Compound & Symmetry & Theory & Anisotropic Eliashberg Tc (r2SCAN) [K] & experiment \\
\hline
InZr2Te4 & P2/m & anisotropic Eliashberg theory in r2SCAN & 0.8 & - \\
Cu5CdSn2Te4Se4 & P-42m & anisotropic Eliashberg theory in r2SCAN & 0.0 & - \\
Zr6NbN7 & R-3 & anisotropic Eliashberg theory in r2SCAN & 16.6 & - \\
LaCuGe3 & I4mm & anisotropic Eliashberg theory in r2SCAN & 1.9 & - \\
Mg3B4O & P3m1 & anisotropic Eliashberg theory in r2SCAN & 46.7 & - \\
NdPt2B2C & I4/mmm & anisotropic Eliashberg theory in r2SCAN & 15.6 & - \\
CeCo4B4-type HoRh4B4 & - & anisotropic Eliashberg theory in r2SCAN & 13.5 & HoRh4B4 (B4LuRh4 type, Ccce): superconducting temperature 1.4 K \\
Ra8Hg4Sn3Bi & P4/mmm & anisotropic Eliashberg theory in r2SCAN & 1.4 & - \\
Be2Al & P6_3/mmc & anisotropic Eliashberg theory in r2SCAN & 7.3 & - \\
Ho8Th & I4/mmm & anisotropic Eliashberg theory in r2SCAN & 4.4 & - \\
V5ReSi2 & P-4m2 & anisotropic Eliashberg theory in r2SCAN & 0.0 & - \\
TbCu2Al & Fm-3m & anisotropic Eliashberg theory in r2SCAN & 0.9 & - \\
Ti4MoAl & Cmmm & anisotropic Eliashberg theory in r2SCAN & 1.3 & - \\
Ti8CN6 & Fm-3m & anisotropic Eliashberg theory in r2SCAN & 3.6 & - \\
Nb2CuZn5 & P4/mmm & anisotropic Eliashberg theory in r2SCAN & 0.1 & - \\
Sc6SeS5 & P-3m1 & anisotropic Eliashberg theory in r2SCAN & 3.7 & - \\
Ra6IrPt2 & C2/m & anisotropic Eliashberg theory in r2SCAN & 0.0 & - \\
Mg2Cu3Ge & R-3m & anisotropic Eliashberg theory in r2SCAN & 0.0 & - \\
V3MoN4 & P-6m2 & anisotropic Eliashberg theory in r2SCAN & 0.0 & - \\
HgZn10Tl & I41/amd & anisotropic Eliashberg theory in r2SCAN & 0.7 & - \\
TaB2 & R-3m & anisotropic Eliashberg theory in r2SCAN & 4.0 & - \\
Ta3B4 & Immm & anisotropic Eliashberg theory in r2SCAN & 0.4 & - \\
Zr5N4 & I4/m & anisotropic Eliashberg theory in r2SCAN & 13.4 & - \\
Sc5TiN6 & C2/m & anisotropic Eliashberg theory in r2SCAN & 0.0 & - \\